{"formula": "Sn3NbN", "sg": "Pm-3m", "xc": "r²SCAN", "energy of formation [eV/atom]": 0.7}
{"formula": "MnZnF4", "sg": "Pnc2", "xc": "PBEsol+DMFT", "remark": "not the ground state", "largest lasting moment of a d shell in the paramagnet [μB]": 4.919, "largest instantaneous moment of a d shell [μB]": 4.927}
{"formula": "kyanite (Al2SiO5)", "sg": "P-1", "case": "+1.5% uniaxial strain along [010]", "xc": "HSE", "calculated smallest direct gap [eV]": 7.730, "energy relative to the unstrained cell [meV/atom]": 1.942, "uniaxial stress, positive in tension [GPa]": 4.827, "measured": "unstrained Al2SiO5 (kyanite, P-1): band gap = 9.4 eV (300 K, normal-incidence specular reflectance)"}
{"formula": "Mg2PbO4", "sg": "C2/m", "xc": "MACE-MPA-0+D3(BJ) (machine-learned potential)", "remark": "without LO-TO splitting", "top optical phonon [cm-1]": 601}
{"formula": "CH4N2O", "sg": "Pnma", "case": "external pressure of 4 GPa", "xc": "HSE06+D3", "lattice constant c [Å]": 4.627, "density [g/cm³]": 1.808, "mean distance to the nearest neighbour [Å]": 1.074, "shortest distance from C to its first shell of neighbours [Å]": 1.262, "longest distance from C to its first shell of neighbours [Å]": 1.338}
{"formula": "TaNbAs2P2", "sg": "Pm", "xc": "r²SCAN", "shear modulus (Hill average) [GPa]": 109.0, "Young's modulus (Hill average) [GPa]": 263.6, "Poisson's ratio (Hill average)": 0.210, "longitudinal speed of sound in a polycrystal [km/s]": 6.138, "transverse speed of sound in a polycrystal [km/s]": 3.720, "elastic Debye temperature [K]": 475.4}
{"formula": "EuNi2In2", "sg": "C2/m", "xc": "GGA-PBEsol", "remark": "without LO-TO splitting", "top optical phonon [cm-1]": 235}
{"formula": "Be3Hg3SeTe5", "sg": "P3m1", "xc": "GGA-PBEsol", "shear modulus (Hill average) [GPa]": 20.61, "Young's modulus (Hill average) [GPa]": 54.28, "elastic constant C11 [GPa]": 70.89, "elastic constant C12 [GPa]": 33.11, "elastic constant C13 [GPa]": 32.66, "elastic constant C33 [GPa]": 114.9}
{"formula": "AuSbS2", "sg": "Pnma", "case": "at 3 GPa", "xc": "r²SCAN", "median energy of the optical transitions [eV]": 3.299}
{"formula": "SrCu", "sg": "R-3m", "case": "+1.5% biaxial strain in the (0001) plane", "xc": "r²SCAN", "density of states within about 0.2 eV of the Fermi level [states/eV per atom]": 0.544, "mean Fermi velocity [10⁵ m/s]": 5.219, "energy relative to the unstrained cell [meV/atom]": 2.950, "mean in-plane stress, positive in tension [GPa]": 1.007}
{"formula": "BiS2", "sg": "C2/m", "case": "+0.8% strain applied along the [001] axis", "xc": "rev-vdW-DF2", "calculated smallest direct gap [eV]": 1.228}
{"formula": "VTiSi4", "sg": "F222", "xc": "GGA-PBEsol", "density of states within about 0.2 eV of the Fermi level [states/eV per atom]": 0.333}